r²SCAN shifted to the HSE06 gap predicts that TlVPS5 (space group C2/m, #12) has a calculated absorption onset relative to the band gap of 0.11 eV, a direct-transition absorption onset at α = 10 × 10⁴ cm⁻¹ of 2.53 eV, an optical absorption coefficient for vertical transitions at a wavelength of 589 nm of 2.2 per μm and a maximum theoretical PV efficiency for a 0.5-micrometer-thick absorber (direct absorption only) of 28.5 %.